Computed values

| Compound | Case | Functional | Remark | Result |
|---|---|---|---|---|
| α-quartz SiO$_{2}$(0001) with 9.7 geminal OH groups per nm² | etch step (*O)SiF3 + HF(g) + H2O(g) → *OH + H2O(g) + SiF4(g) (HF breaking the last Si-O back bond, with H2O as the proton's relay; once the site has reacted with 1 HF), surface unit cell of 1.44 nm² | ωB97M-V//r²SCAN+rVV10 with a CCSD(T) cluster correction | r2SCAN+rVV10 missed its lab check on barriers; a higher saddle may lie on the way | E$_{TS}$ − E$_{intermediate}$ 1.10 eV; saddle-point energy relative to the separated reactants 0.08 eV; E$_{a}$,rev (from an intermediate) 1.03 eV; overall energy barrier, desorption included (largest energy rise from any state to any later state) 1.14 eV |
| H-terminated Si(100)-(2×1), one H per surface dimer atom | reaction Si-H* + HfCp2Cl2 → Si-Hf(C5H5)Cl2* + CpH (HfCp2Cl2 = dichlorobis(cyclopentadienyl)hafnium), 1.18 nm² surface unit cell | ωB97M-V//r²SCAN+rVV10 | r2SCAN+rVV10 missed its lab check on barriers | surface reaction barrier starting from the adsorbed state 2.44 eV; ΔE‡ relative to the separated reactants 1.70 eV |
| otherwise hydrogen-terminated silicon (001)-(2×1) with one germanium atom just below the adsorption site | reaction Si2H6(g) → SiH3* + SiH3* (dissociative adsorption) at the two atoms of one dimer (bare Si and bare Si), surface cell area 2.36 nm² | ωB97M-V//r²SCAN+rVV10 | r2SCAN+rVV10 missed its lab check on barriers | barrier height referenced to the adsorbed state 0.47 eV; ΔE$_{TS}$ with reactants at infinite separation as reference -0.11 eV; backward reaction barrier 2.69 eV; overall activation energy, largest rise from any state to a later one 0.47 eV |
| a-Si$_{3}$N$_{4}$ surface bearing 4.3 NH$_{2}$ groups and 4.3 NH groups per nm² | reaction NH2* + APTES → C9H22NO3Si* + NH3 (APTES = (3-aminopropyl)triethoxysilane), 1.16 nm² surface unit cell | HSE06-D3(BJ)//r²SCAN+rVV10 | r2SCAN+rVV10 missed its lab check on barriers; crowded by its periodic images; its edge-sharing tetrahedra may be unusually reactive; one patch of a glass that a learned potential made; the slab has a lower form | surface reaction barrier starting from the adsorbed state 1.75 eV; ΔE‡ relative to the separated reactants 0.30 eV |